DFT results

heavily doped InGaZnO4 (R3m) in which 3.1×10²¹ lanthanum atoms per cm³ replace 25% of the zinc atoms, layered Ga/Zn ordering, periodically repeated neutral impurities, r2SCAN lattice of the pure host crystal, spin-orbit coupling not included / HSE06 on r2SCAN geometries (remark: not checked against measurements; the valence band edge is ill-defined) / shift on doping of the fourth-lowest level into which the valence band edge splits: -0.642 eV / spectral weight of the fourth-lowest level into which the valence band edge splits: 11 % / shift on doping of the fifth-lowest level into which the valence band edge splits: -0.370 eV / spectral weight of the fifth-lowest level into which the valence band edge splits: 22 %